Computed values

- cyclo[CH2CH2CH2CH2CH2] adsorbed on W(110): rev-vdW-DF2 zero-point energy change on adsorption -0.07 eV, net Bader charge on the adsorbate -0.06 e, work function change on adsorption (one adsorbate per 1.14 nm²) -0.66 eV, highest harmonic wavenumber of the adsorbate 3000 cm-1
- Ni(CH2CHCH2)2 adsorbed on Ni-terminated δ-Ni2Si(100) (axes b < a < c): rev-vdW-DF2 zero-point energy change on adsorption -0.03 eV, net Bader charge on the adsorbate -0.48 e, work function change on adsorption (one adsorbate per 1.05 nm²) -0.81 eV, highest harmonic wavenumber of the adsorbate 3102 cm-1
- HF(ads) on Al-terminated CuAl2(001), θ phase: rev-vdW-DF2 (remark: some starts fell apart, so it may be short-lived) zero-point energy change on adsorption 0.01 eV, net Bader charge on the adsorbate -0.24 e, work function change on adsorption (one adsorbate per 1.46 nm²) 0.04 eV, highest harmonic wavenumber of the adsorbate 2706 cm-1
- MoF3 adsorbed on Mo(110): rev-vdW-DF2 (remark: some starts fell apart, so it may be short-lived) zero-point energy change on adsorption 0.04 eV, net Bader charge on the adsorbate -0.84 e, work function change on adsorption (one adsorbate per 1.12 nm²) 0.83 eV, highest harmonic wavenumber of the adsorbate 604 cm-1
- CH3CH2CH3 on the Al/Co-terminated (110) surface of CoAl: rev-vdW-DF2 zero-point energy change on adsorption -0.02 eV, net Bader charge on the adsorbate -0.03 e, work function change on adsorption (one adsorbate per 0.91 nm²) -0.42 eV, highest harmonic wavenumber of the adsorbate 2994 cm-1
- CH2CHI adsorbed on Rh(111): rev-vdW-DF2 (remark: some starts fell apart, so it may be short-lived) zero-point energy change on adsorption -0.01 eV, net Bader charge on the adsorbate 0.04 e, work function change on adsorption (one adsorbate per 1.01 nm²) -0.92 eV, highest harmonic wavenumber of the adsorbate 3062 cm-1
- HI adsorbed on the Ru (0001) facet: rev-vdW-DF2 (remark: some starts fell apart, so it may be short-lived) zero-point energy change on adsorption 0.02 eV, net Bader charge on the adsorbate 0.11 e, work function change on adsorption (one adsorbate per 1.02 nm²) -0.63 eV, highest harmonic wavenumber of the adsorbate 1884 cm-1
- AlH(CH3)I adspecies on the Al termination of Al3Ti(110): rev-vdW-DF2 zero-point energy change on adsorption 0.02 eV, net Bader charge on the adsorbate -0.98 e, work function change on adsorption (one adsorbate per 1.4 nm²) 0.23 eV, highest harmonic wavenumber of the adsorbate 3011 cm-1